Simulation summary

We ran DFT-r2SCAN on Al4 As2 In1 Sb3 [R3m] and found that its formation energy per atom is -0.34 eV per atom.
When Ba1 Ca1 Cu2 Si2 [P-3m1] is calculated with DFT-HSE06, the formation energy per atom is -0.29 eV per atom.
We ran DFT-HSE06 on As1 Au1 Sr2 [Fm-3m] and found that its atomic volume is 27.9 Å³/atom.
We ran SevenNet-0+D3(BJ) (machine-learned potential) on As1 Cd1 N1 Th1 [R-3m] and found that its elastic stiffness c44 is 35.92 GPa, its Poisson's ratio (Hill) is 0.345, its polycrystalline longitudinal elastic wave velocity v<sub>l</sub> is 3.922 km s⁻¹, its transverse sound velocity v<sub>t</sub> of the polycrystalline aggregate is 1.909 km s⁻¹ and its Debye temperature Θ<sub>D</sub> from the average sound velocity is 233.5 K.